Computed values

Calculations on In$_{5}$GaN$_{5}$As in Cm, #8 with GFN1-xTB (tight binding) yield a volume per atom of 17.7 A^3/atom.

Calculations on MgCdGe$_{2}$As$_{4}$ in C2, #5 (C2 ordering) with SevenNet-l3i5+D3(BJ) (machine-learned potential) yield a heat of formation of -0.14 eV per atom.